DFT results

1. rhombohedral Zn$_2$TeSe (space group #160): HSE06 with spin-orbit coupling where it matters, at 300 K electron density-of-states effective mass (HSE06) 0.14 m₀
2. P4/nmm LaCuOSe(102) with a Fm-3m LaS(100) overlayer: r2SCAN+rVV10 with HSE06 band edges (remark: this method failed a lab check: a barrier's change between two metals on one substrate) Φ$_{Bn}$ 0.604 eV, Φ$_{Bp}$ 2.02 eV
3. Pnma SrCO3(001) on R-3m RbSmSe2(10-14): r2SCAN+rVV10 work of separation per unit area 0.453 J/m2, minimum distance across the interface d$_{min}$ 2.47 Å, interface dipole Δ -1.29 eV
4. Fm-3m VH2(111) on Pnma Ba3GeO(010): r2SCAN+rVV10 minimum distance across the interface d$_{min}$ 1.77 Å, interface dipole Δ 2.52 eV
5. Au(001)/Li$_3$PO$_4$(010): r2SCAN+rVV10 interfacial distance 2.61 Å
6. Cmcm CsCuO(100) on Fm-3m BaTe(100): r2SCAN+rVV10 work of separation per unit area 0.504 J/m2, minimum distance across the interface d$_{min}$ 2.42 Å, interface dipole Δ -0.935 eV
7. P-4m2 InGaAs$_2$(100) [zincblende (110)]/P-4m2 InGaP$_2$(100) [zincblende (110)]: r2SCAN+rVV10 work of separation per unit area 1.76 J/m2, minimum distance across the interface d$_{min}$ 2.36 Å, interface dipole Δ -0.101 eV
8. I-42m Cu$_2$HgSiTe$_4$(110)/Pnma GeSe(100): r2SCAN+rVV10 work of separation per unit area 0.368 J/m2, minimum distance across the interface d$_{min}$ 2.34 Å, interface dipole Δ 0.420 eV
9. Cmcm Gd$_3$NbO$_7$(111)/Immm CsS(011): r2SCAN+rVV10 work of separation per unit area 0.879 J/m2, minimum distance across the interface d$_{min}$ 2.80 Å, interface dipole Δ 0.748 eV
10. P63/mmc GaSe(0001) on C2/c Ta2O5(110): r2SCAN+rVV10 with HSE06 band edges ΔE$_v$ (GaSe relative to Ta$_2$O$_5$) 1.36 eV, ΔE$_c$ (GaSe relative to Ta$_2$O$_5$) -1.54 eV
11. a-Al$_2$O$_3$–Fe$_3$Bi interface: r2SCAN meta-GGA (remark: a learned potential made the glass; this method failed a lab check: effective work function on HfO₂) WF_eff 4.42 eV
12. HfS2 on PtSeS: r2SCAN+rVV10 with HSE06 band edges ΔE$_c$ (HfS$_2$ relative to PtSeS) -0.257 eV
13. Sb(0001)/Li-terminated LiAlO$_2$(101): r2SCAN+rVV10 with HSE06 band edges Φ$_{Bn}$ 3.73 eV
14. bilayer with GaSe on top of MoSi$_2$N$_4$: r2SCAN+rVV10 binding energy per unit area 15.9 meV Å⁻², interlayer distance 3.43 Å, interface dipole Δ 0.106 eV
15. F-43m AlSb(110)/F-43m ScPdSb(110): r2SCAN+rVV10 work of separation per unit area 1.87 J/m2, minimum distance across the interface d$_{min}$ 2.68 Å, interface dipole Δ 0.0658 eV
16. P-4m2 AlInAs2(100) [zincblende (110)] on P42/mnm TiO2(110): r2SCAN+rVV10 with HSE06 band edges ΔE$_v$ (AlInAs$_2$ relative to TiO$_2$) 2.20 eV, ΔE$_c$ (AlInAs$_2$ relative to TiO$_2$) 0.228 eV
17. P4/mmm FePd(100)/Fm-3m Mg$_2$Ge(110), fit 2: r2SCAN+rVV10 (remark: this method failed a lab check: work of separation) work of separation per unit area 2.92 J/m2
18. F-43m CdSe(110) on F-43m AlSb(110): r2SCAN+rVV10 with HSE06 band edges ΔE$_v$ (CdSe relative to AlSb) -1.11 eV, ΔE$_c$ (CdSe relative to AlSb) -1.28 eV
19. bilayer with MoSeTe on top of PtSeTe: r2SCAN+rVV10 with HSE06 band edges (remark: this method failed a lab check: barrier for holes) ΔE$_v$ (PtSeTe relative to MoSeTe) 0.251 eV
20. trigonal Y$_3$Zr$_2$N$_4$ (space group #164): r2SCAN meta-GGA maximum local magnetic moment 0.12 μB, saturation magnetization 0.00 T, modulus of the electron spin polarization P(E$_F$) 0.00 %
21. Pm-3m FeNi3(110) on P6/mmm Li3N(10-10): r2SCAN+rVV10 (remark: this method failed a lab check: work of separation) work of separation per unit area 2.04 J/m2
22. Pmc2$_1$ ScAlN$_2$(010) [wurtzite (10-10)] on top of Fm-3m CaO(100): r2SCAN+rVV10 with HSE06 band edges ΔE$_v$ (ScAlN$_2$ relative to CaO) 1.44 eV, ΔE$_c$ (ScAlN$_2$ relative to CaO) 0.343 eV
23. Pnma LaYO$_3$(100) with a Fm-3m Ag(100) overlayer: r2SCAN+rVV10 with HSE06 band edges (remark: this method failed a lab check: a barrier's change between two metals on one substrate) Φ$_{Bn}$ 2.99 eV, Φ$_{Bp}$ 3.36 eV
24. Fd-3m ZnAl$_2$S$_4$(100)/F-43m BN(100), fit 2: r2SCAN+rVV10 work of separation per unit area 1.16 J/m2, minimum distance across the interface d$_{min}$ 1.86 Å, interface dipole Δ 0.753 eV
25. 1L ZrSe$_3$ on an In(101) electrode: r2SCAN+rVV10 (remark: the sheet didn't stay whole) unrelaxed work of separation W$_{sep}$ 1.02 J/m2, interlayer distance 2.93 Å, contact work function 3.94 eV, E$_{vac}$(with sheet) − E$_{vac}$(without sheet) 1.02 eV
26. Fm-3m TaN(100)/R3m InGaZnO$_4$(11-20): r2SCAN+rVV10 (remark: this method failed a lab check: work of separation) work of separation per unit area 2.26 J/m2
27. Fd-3m MgCu$_2$(100)/P4$_2$/nmc ZrO$_2$(001): r2SCAN+rVV10 (remark: this method failed a lab check: work of separation) work of separation per unit area 1.35 J/m2
28. 1L phosphorene on a V(100) electrode: r2SCAN+rVV10 (remark: the sheet didn't stay whole) unrelaxed work of separation W$_{sep}$ 7.12 J/m2, interlayer distance 1.35 Å, contact work function 3.80 eV, E$_{vac}$(with sheet) − E$_{vac}$(without sheet) 1.11 eV
29. hexagonal Hf$_4$GaC$_2$(10-11) surface (space group #194): r2SCAN meta-GGA work function Φ 3.67 eV
30. I41/amd Mo2N(101) on F-43m HoNiSb(110): r2SCAN+rVV10 minimum distance across the interface d$_{min}$ 2.33 Å, interface dipole Δ 0.0612 eV
31. Fm-3m Al(100)/P2$_1$/c La$_2$Si$_2$O$_7$(100): r2SCAN+rVV10 minimum distance across the interface d$_{min}$ 1.79 Å, interface dipole Δ 1.09 eV
32. MgCl2 on PtSeS: r2SCAN+rVV10 with HSE06 band edges (remark: this method failed a lab check: barrier for holes) ΔE$_v$ (PtSeS relative to MgCl$_2$) 2.48 eV